DFT results

Q: What does ωB97M-V/SMD//B3LYP-D4 give for the third intermediate in the aqueous cleavage of the Si-N bond of Si(NH2)2F-NHSiH3 (a cluster model of silicon nitride) by NH2O⁻ (3 further explicit waters, etchant at 1 mol/L, associative path; at this point: adduct)?
A: The WBI of the Si–N bond to the leaving group is 0.61, the central Si atomic charge (IAO) is 1.75 e and the IAO charge q(N) of the leaving atom is -1.20 e.

Task: estimate the ωB97M-V without VV10//ωB97X-D3(BJ) result for gaseous Mg(allyl) (name: (allyl)magnesium) (remark: not checked against measurements).
Answer: rotationally averaged electronic polarisability in the static limit 13.3 Å³

Q: What does r2SCAN give for a Be_Cu center in fcc Cu (remark: the same calculation in PBEsol missed its lab check)?
A: The relaxation volume is -2.8 Å³, the slope of the defect formation energy versus biaxial strain in the (111) plane (tensile positive) is 36 meV/% and the dE_f/dε (uniaxial stress ∥ [100], tensile ε > 0) is 5 meV/%.

Q: What does ωB97M-V//PBE0-D3(BJ) give for gaseous PbBr3?
A: The ground-state 2S+1 is 2.